First-principles data

Calculations on a (1 0 0)-oriented BaPd2Ag4 surface (I4/mmm) (thickness t = 3.5 Å) with r2SCAN yield an electronic DOS in a window of about ±0.2 eV centered on the Fermi energy of 0.678 states/eV per atom.